At the rev-vdW-DF2 level, triclinic Lu3Sb3TeO12 (P1, #1) shows an energy of formation of -2.31 eV/atom.
At the PBEsol level, orthorhombic Pr2SOTe (F222, #22) shows a largest spin moment on one atom of 1.914 μB and an energy of mixing from Pr2O2Te and Pr2S2Te in the I4/mmm structure of 266.9 meV/atom.
At the TM level, the cubic Cr4SnS8 (001) surface (F-43m, #216) (10.0 Å thin film) shows a density of states within about 0.2 eV of the Fermi level of 0.235 states/eV per atom, a spin polarisation near the Fermi level of 86.71 % and a largest spin moment on one atom of 2.958 μB.
According to WC, orthorhombic VSe (Cmcm, #63) has a largest spin moment on one atom of 2.355 μB.